Computed values

vdW-DF2 gives C15 MgCu₂ a C33 of 99.0 GPa, a C44 of 33.4 GPa and a C66 of 33.4 GPa. When it is measured, the C44 is 42.3 GPa.